First-principles data

compound  functional  remark  point-defect segregation energy from bulk RhAl (negative if exothermic) [eV]
vacancy-mediated diffusion of substitutional Mn paired with a vacancy on the Rh sublattice along the Σ3 (111)[1-10] symmetric tilt boundary of CsCl-type RhAl  r²SCAN  not checked against measurements  -0.92